Computed values

At the r2SCAN+rVV10 level, the (1 1 0) facet of L21 ScNi2Al (without spin polarization) shows a surface energy per unit area of 1.85 J/m².
At the DFT-r2SCAN level, the (3 1 1) facet of Sm2MgSe4 in Fd-3m shows a surface energy per unit area of 0.64 J/m².
At the DFT-r2SCAN level, the (1 1 1) facet of LaPdSi2 in Cmcm shows a surface energy per unit area of 1.20 J/m².
According to DFT-r2SCAN, the (10-12) facet of Ba3CrS5 in P63/mcm (remark: perhaps lowered by a distortion) has a surface energy per unit area of 0.54 J/m².